At the DFT-PBEsol level, a magnesium substitutional on gallium in α-gallium oxide (R-3c, no. 167) (charge +1) shows a distance from Mg to O (the 4th nearest O) of 1.99 Å, a stretching force constant between Mg and O (the 4th nearest O) of 4.9 eV/Å², a distance from Mg to O (the 5th nearest O) of 2.11 Å, a stretching force constant between Mg and O (the 5th nearest O) of 2.2 eV/Å², a distance from Mg to O (the 6th nearest O) of 2.21 Å and a stretching force constant between Mg and O (the 6th nearest O) of 0.1 eV/Å².